DFT results

Formula	Case	Method	Result
intermediate in the aqueous cleavage of the Ge-O bond of Ge(OH)3-OSiH3 (a cluster model of SiGe's oxide) by HF2⁻	no further explicit waters, etchant at 1 mol/L, associative path; at this point: adduct	B3LYP-D4/C-PCM	length of the Ge–O bond to the leaving group 1.798 Å; germanium–fluorine distance in the new bond 1.891 Å; angle between the newly formed bond and the leaving-group bond 90 degrees
second intermediate in the aqueous cleavage of the Ge-O bond of Ge(OH)3-OSiH3 (a cluster model of SiGe's oxide) by OH⁻	6 further explicit waters, etchant at 1 mol/L, associative path; at this point: adduct	B3LYP-D4/C-PCM	length of the Ge–O bond to the leaving group 1.912 Å
TS3 (Ge(OH)-OGeOH + HCl, Ge–O cleavage path, GeO cluster model, aq.)	3 further explicit waters, etchant at 1 mol/L, its parts already together, associative path; at this point: H transfer	B3LYP-D4/C-PCM	length of the Ge–O bond to the leaving group 1.916 Å; absolute value of the imaginary frequency 696 cm^-1
transition state in the aqueous cleavage of the Ge-O bond of GeH(SiH3)2-OH (a cluster model of SiGe) by H2O2 (keeping its O-O bond)	3 further explicit waters, etchant at 1 mol/L, direct path with no adduct; at this point: Ge-O forms, Ge-O breaks and 4 H transfers	B3LYP-D4/C-PCM	length of the Ge–O bond to the leaving group 1.987 Å; absolute value of the imaginary frequency 259 cm^-1; bond-forming Ge–O distance 2.198 Å; bond angle between the attacking and departing groups 169 degrees
fifth transition state in the aqueous cleavage of the Ge-O bond of Ge(OH)3-OSiH3 (a cluster model of SiGe's oxide) by oxalic acid	3 further explicit waters, etchant at 1 mol/L, associative path; at this point: H transfer	B3LYP-D4/C-PCM	length of the Ge–O bond to the leaving group 1.937 Å; absolute value of the imaginary frequency 484 cm^-1
INT2 of the aqueous acid hydrolysis of the Ge–O bond in the Ge(OH)–OGeOH cluster (GeO model) with H3O⁺	3 further explicit waters, etchant at 1 mol/L, associative path; at this point: adduct	B3LYP-D4/C-PCM	length of the Ge–O bond to the leaving group 2.045 Å
intermediate in the aqueous cleavage of the Ge-O bond of GeH3-OH by acid hydrolysis with H3O⁺	3 further explicit waters, etchant at 1 mol/L, associative path; at this point: adduct	B3LYP-D4/C-PCM	length of the Ge–O bond to the leaving group 2.138 Å
the transition state in the aqueous cleavage of the Ge-O bond of Ge(GeH3)2(OH)-OGeH3 (a cluster model of germanium's native oxide) by HF with H3O⁺	3 further explicit waters, etchant at 1 mol/L, its parts already together, direct path with no adduct; at this point: Ge-F forms, Ge-O breaks and 3 H transfers	B3LYP-D4/C-PCM	length of the Ge–O bond to the leaving group 2.036 Å; absolute value of the imaginary frequency 158 cm^-1; bond-forming Ge–F distance 2.345 Å; bond angle between the attacking and departing groups 176 degrees
first intermediate in the aqueous cleavage of the Ge-O bond of Ge(OH)F2-OSiH3 (a cluster model of SiGe's oxide) by F⁻	3 further explicit waters, etchant at 1 mol/L, associative path; at this point: adduct	B3LYP-D4/C-PCM	length of the Ge–O bond to the leaving group 1.785 Å
initial intermediate of water attack on the Ge-O bond in Ge(OH)-OGeOH, a cluster model for GeO, in aqueous solution	3 further explicit waters, in pure water, associative path; at this point: adduct	B3LYP-D4/C-PCM	length of the Ge–O bond to the leaving group 1.884 Å